Q: What does DD-RSH-CAM give for B incorporated on the Sc sublattice in cubic Sc2O3 (on the 24d site with 6 O neighbours at a mean 2.12 Å) (remark: the carriers may be the host's own; a charge may not be stable; the host's gap may be too wide)?
A: The trap level Et − Ev (+2/+4) is 1.67 eV and the trap depth Ec − Et (+2/+4) is 5.61 eV.

Q: What does r2SCAN meta-GGA give for In on Hf's site next to N on O's site in monoclinic HfO2 (P21/c) (charge +4, at a 3-fold site of O, C1 symmetry, local vibrational mode: the highest of 3, mainly a stretch of O-N) (remark: its lab check passed, but had no case like this; the structure may be metastable in r2SCAN)?
A: The harmonic vibrational frequency is 1334 1/cm, the localised-mode wavenumber in the harmonic approximation for ¹⁵N rather than ¹⁴N on the defect's N site is 1309 1/cm and the harmonic wavenumber after ¹⁶O → ¹⁸O isotopic substitution of one oxygen atom 1.25 Å from the defect's nitrogen is 1303 1/cm.

Q: What does RPBE//rev-vdW-DF2 give for Ru(cyclo[C(CHCH3)CHCHCHCH])(dmpd) adsorbed on Ru(10-11) (dmpd: 2,4-dimethylpentadienyl) (remark: the same calculation in rev-vdW-DF2 missed its lab check; close to its periodic image, so may depend on the cell's size; some starts fell apart, so it may be short-lived)?
A: The formation energy w.r.t. Ru(s) + CH4(g) + H2(g) is 15.59 eV.

Task: estimate the DFT (PBEsol) result for V_Si on Si-terminated R-3m CaSi2(0001) (ideal cut, lowest-energy termination) (remark: the same calculation in r2SCAN missed its lab check on pure metals' adatoms; this ideal face wouldn't be stable in equilibrium).
Answer: Em 0.03 eV and Q (E_f + Em) for the stoichiometric crystal at 300 °C 1.17 eV

Q: What does r2SCAN meta-GGA give for an O atom (bonded to 2 In and 2 Ga; 2.66 Å from the defect) at interstitial H (charge -1; as H on metal; nearest metals Ga at 1.8 Å, In at 2.0 Å, Ga at 2.9 Å, In at 2.9 Å and In at 3.0 Å) in amorphous InGaZnO4 (remark: such values missed their lab check; a learned potential made the glass; usually not the lowest form at this charge)?
A: The ¹⁷O quadrupole coupling constant (C_Q) is 3.27 MHz and the η (EFG) is 0.38.

Q: What does ωB97X-D3(BJ) give for the transition state of the gas-phase reaction HfCpCl3 + SiH3OSiOSiH3 → Hf(SiCl(OSiH3)2)CpCl2 (singlet path, step 2 of 2; second reactant: a molecular model of a twofold Si, which is a silylene; surface modeled: silica) (remark: another of the model's groups binds in the highest saddle, which may lie too low)?
A: The imaginary frequency ν‡ (absolute value) is 71 1/cm and the sum of Hirshfeld atomic charges Σq over the fragment from reactant 1 is 0.02 e.

Q: What does RPBE//rev-vdW-DF2 give for the reaction Mo(CH2CHCH2)Cp(CO)* → Mo(CH2CHCH2)(Cp)* + CO* on Mo(321) (remark: this method puts whole depositions too far uphill)?
A: The reaction energy at infinite separation of the adsorbed species is 0.03 eV.

Task: estimate the r2SCAN meta-GGA result for In on Zr's site in monoclinic ZrO2 (P21/c) (net spin 1 μB at charge 0 and 0 μB at charge -1) (remark: the same atoms are lower as another defect; depends on the cell's size; the host also self-traps holes; such energies were too low in their lab check).
Answer: vertical optical ionization energy, hole to the valence band, initial charge state 0 0.39 eV

Q: What does ωB97M(2)//PBE0-D3(BJ) give for the gas-phase reaction Al(CH2CHCH2)(N(CH3)2)2 → Al(CH2CHCH2)(N(CH3)2) + N(CH3)2 (remark: not checked against measurements)?
A: The enthalpy of reaction at 298 K is 394.0 kJ/mol.

Task: estimate the r²SCAN+rVV10 result for w-Ga0.75Sc0.25N with 6.25% O on the anion sublattice and 2.08% compensating vacancies on the cation sublattice (stress-free, one quasi-random Ga35Sc12N45O3 cell) (remark: not checked against measurements).
Answer: basal-plane static dielectric constant at fixed strain 10.14 and clamped static relative permittivity along the c axis 12.74

Task: estimate the r²SCAN+rVV10 result for V_O near the interfaces of a HfO2/SiO2 bilayer on Si(001) (0.7 Å into the amorphous SiO2 from interface 1, the upper (001) face of Si against SiO2, total charge 0, reaction: Si-Si + HF → Si-F + H-Si) (remark: one path at one site in one model; an end point may not be fully relaxed; the reactants have a lower arrangement; not checked against measurements).
Answer: initial-state energy relative to the isolated neutral site and gas-phase HF -0.42 eV

Q: What does r²SCAN+rVV10 give for the reaction H* + H* → H2(g) (recombinative desorption) with one atom from each of two neighbouring top atoms that aren't dimerised (SiH-H and SiH-H) on H-covered Si(001)-2×1, strained by +3.0% in its plane (2.51 nm² cell)?
A: The zero-point energy difference between transition state and initial state is -0.16 eV and the ZPE(separated products) − ZPE(initial state) is -0.14 eV.

Task: estimate the a mean-field microkinetic model on r²SCAN+rVV10//rev-vdW-DF2 (worse than guessing on published processes) result for thermal ALD of Rh on Rh(111) from Rh(MeCp)(chd), then H2O (doses: 10 Pa for 2 s then 100 Pa for 10 s, with 5 s purges, chd: 1,3-cyclohexadiene) (remark: this model missed its lab check; the model has no sink for the precursor's carbon, so any that stays limits growth; the slab's lower magnetic state isn't used; self-limited growth).
Answer: net Rh atom uptake per ALD cycle at 400 °C 2.1 atoms/nm²

Task: estimate the LAK on r²SCAN geometries result for an O atom (of a hydroxyl; neighbours In at 2.17 Å (which has 6 O), In at 2.19 Å (5 O); H at 0.981 Å; 0.98 Å from the defect) at interstitial H (charge -1; as a hydroxyl; nearest metals In at 2.6 Å, In at 2.7 Å, In at 3.0 Å, In at 3.0 Å and In at 3.1 Å) in amorphous phase of In-Ga-Zn-O with 3:1:2 cation stoichiometry (remark: such values missed their lab check; a learned potential made the glass; the structure isn't a minimum in HSE06; it may ionize in a larger cell; metals trap two of the electrons, and in HSE06 such forms are almost never as stable as charge +1; includes a lasting rearrangement of the glass).
Answer: ¹⁷O quadrupole coupling constant (C_Q) -5.95 MHz and η (EFG) 0.49

Q: What does transition-state theory with Eckart tunneling on r²SCAN-D4//ωB97X-D3(BJ) give for the gas-phase reaction Si(CH3)3(OCH3) + SiH3OH → Si(CH3)3(OSiH3) + CH3OH (second reactant: a molecular model of a lone silanol, in its smallest model; surface modeled: silica) (remark: not checked against measurements)?
A: The log10 k at 100 °C (high-pressure limit, k in cm³ molecule⁻¹ s⁻¹) is -29.4, the log10 k at 200 °C (high-pressure limit, k in cm³ molecule⁻¹ s⁻¹) is -26.5, the log10 k at 300 °C (high-pressure limit, k in cm³ molecule⁻¹ s⁻¹) is -24.6 and the log10 k at 400 °C (high-pressure limit, k in cm³ molecule⁻¹ s⁻¹) is -23.2.

Task: estimate the HSE06 on r²SCAN geometries result for an O atom (bonded to 3 In at 2.04 to 2.10 Å) (the higher in coupling of 2 such) in amorphous phase of In-Ga-Zn-O with 10:1:1 cation stoichiometry (defect-free, quenched sample 4) (remark: such values missed their lab check; a learned potential made the glass).
Answer: ¹⁷O quadrupole coupling constant (C_Q) 6.89 MHz

Q: What does ωB97M-V//ωB97X-D3(BJ) give for the gas-phase dissociation Cu(CO)2⁻ → Cu(CO)⁻ (as loosely held pieces) + CO (remark: not checked against measurements; a ground state's spin is unsure)?
A: The energy change on dissociation at 0 K is 0.84 eV.

Task: estimate the HSE06 ΔSCF on r²SCAN geometries result for C on Ge's site next to interstitial F in diamond-cubic Ge (Fd-3m) (at the measured lattice, charge -1, atom: F with 4 Ge at 2.11 to 2.58 Å and 1 C at 2.67 Å, part of the defect) (remark: such values missed their lab check, which had only other elements; one k-point can split like atoms by about 0.3 eV).
Answer: F 1s core-level shift with respect to the fluorine interstitial in the -1 charge state 0.82 eV

Task: estimate the ωB97M-V//ωB97X-D3(BJ) result for the gas-phase dissociation MeOCH2CH2OMe⁺ → CH2OMe⁺ + CH2OMe (parent molecule: 1,2-dimethoxyethane) (remark: not checked against measurements).
Answer: energy change on dissociation at 0 K 1.52 eV

Q: What does transition-state theory on rev-vdW-DF2//r²SCAN+rVV10 give for HfCl4 adsorbed on a full inhibitor layer of trimethoxy(propyl)silane (bound by Si(nPr)(OMe)3 + H* → SiC5H13O2* + CH4O; 2.8 per nm²), less one molecule per cell, on amorphous SiO2 with 4.1 OH/nm² (1.45 nm² cell, gas at 10 Pa) (remark: not checked against measurements; one patch of a glass that a learned potential made; the slab has a lower form; with estimated vibrations)?
A: The common logarithm of the fraction of sites occupied by the intact molecule at equilibrium at 250 °C, disregarding reactions is -3.4.

Q: What does rev-vdW-DF2 give for solid Al(iPr-amd)2Cl (molecular crystal, space group C2/c, 2 formula units per primitive cell, hypothetical packing copied from the Ga analogue)?
A: The mass density is 1.198 g/cm^3 and the cell edge length parallel to the unique axis is 12.674 Å.

Task: estimate the scalar-relativistic CCSD(T) result for an isolated pair of neutral P and K atoms (lowest electronic state found, spin-unrestricted) (remark: unlike r2SCAN's).
Answer: excess of α over β electrons at an interatomic distance of 0.7 Å 0.00

Task: estimate the harmonic transition-state theory on optB88-vdW//rev-vdW-DF2 result for BBB(a) → B2(a) + B(a) on the (110) face of CsCl-prototype RuSi terminated by both Ru and Si (remark: the same calculation in rev-vdW-DF2 missed its lab check on barriers; the surface itself rearranges; the saddle has no imaginary mode on a rigid slab).
Answer: log₁₀ of the forward rate constant kf (s⁻¹) at 200 °C -0.3, log₁₀ of the forward rate constant kf (s⁻¹) at 300 °C 2.1 and log₁₀ of the forward rate constant kf (s⁻¹) at 400 °C 3.8

Q: What does rev-vdW-DF2 give for bond cleavage in adsorbed AlH2(N(CH3)3) yielding the adsorbates AlH2 and N(CH3)3 on aluminum-terminated Al3Ti(110)?
A: The Al-N bond length in the transition state (breaking bond) is 3.05 Å, the abs(ν_imag) at the TS, rigid slab is 44 1/cm, the net QTAIM charge on the adsorbate in the transition state is -0.56 e and the E_ZPE(TS) − E_ZPE(IS) is -0.04 eV.

Task: estimate the r²SCAN+rVV10 result for the band of the rock of CH3 bonded to Si (mixed with the antisymmetric Si-C stretch of CH3 bonded to Si; the 2nd highest in wavenumber of 3 such; 2 modes per cell) at the reacting site after the step N-H* + SiMe3Cl → N-SiMe3* + HCl on β-Si3N4(0001) with 6.0 NH2 and 6.0 NH per nm² (1.5 nm² cell) (remark: not checked against measurements; the product may have lower forms).
Answer: per-cell infrared absorption intensity for light polarized normal to the surface 3.4 km/mol

Task: estimate the r2SCAN meta-GGA result for an extra Cu atom in borosilicate glass with four B to 15 Si (charge 0, mean over cells' lowest sites) (remark: not checked against measurements; the glass is a bond-switching model).
Answer: formation energy with μ_Cu = E(bulk Cu) 3.52 eV and solution energy relative to a free Cu atom -0.38 eV

Task: estimate the a collision-limit estimate on CCSD(T)//PBE0-D3(BJ) result for the gas-phase reaction Pt(dmp)2 → Pt(dmp) + dmp (dmp: 3-dimethylaminopropyl) (remark: not checked against measurements).
Answer: log₁₀ of the upper-bound high-pressure-limit rate coefficient in s⁻¹ at 200 °C -24.8, log₁₀ of the upper-bound high-pressure-limit rate coefficient in s⁻¹ at 300 °C -16.4 and log₁₀ of the upper-bound high-pressure-limit rate coefficient in s⁻¹ at 400 °C -10.6

Task: estimate the RPBE result for a cluster of 6 Au atoms on the clean (100) surface of distorted cubic TaN (lowest form found, unreacted with the surface) (remark: the same calculation in r2SCAN+rVV10 missed its lab check; the thin slab's layers came apart, and that gain counts as binding; a larger cell may hold a lower, longer shape; a cluster reacted with the surface in this method; a soft, vacancy-free slab, unlike the real crystal).
Answer: E_(N−1) + E1 − EN (adsorbed clusters and isolated adatom) 0.10 eV and reaction energy for dissociation into adsorbed fragments of 4 and 2 atoms 0.73 eV

Q: What does rev-vdW-DF2 give for *CH3CC(O)CCHCHC + *O → *CH2CC(O)CCHCHC + *OH on Ir(111) (remark: this method missed its lab check)?
A: The activation energy relative to the separately adsorbed reactants is 1.22 eV.

Q: What does ωB97M-V//PBE0-D3(BJ) give for the gas-phase reaction GeCl4(C2H4) → GeCl4 + C2H4 (remark: not checked against measurements; a ligand is only loosely held)?
A: The BDE_298 is 5.4 kJ/mol, the Gibbs free energy of reaction at 298 K and 1 bar is -25 kJ/mol, the Gibbs free energy of reaction at 500 K and 1 bar is -49 kJ/mol and the Gibbs free energy of reaction at 700 K and 1 bar is -74 kJ/mol.

Task: estimate the DFT (PBEsol) result for layered hexagonal GaN co-doped with 25 cat% Mg and 25 cat% Hf, held flat (stress-free, one quasi-random Ga24Mg12Hf12N48 cell) (remark: not checked against measurements).
Answer: lattice parameter a 3.503 Å and c lattice parameter 4.520 Å

Task: estimate the ωB97M-V//r²SCAN+rVV10 result for the reaction In* + 3 F* + CH4(g) → In vacancy + InF2(CH3)(g) + HF(g) at a top In atom (originally bonded to 3 O and 3 F) on fluorinated bixbyite In2O3(111) with 3.4 F/nm² (1.78 nm² cell) (remark: r2SCAN+rVV10 missed its lab check on which materials etch).
Answer: overall reaction energy per removed atom 7.02 eV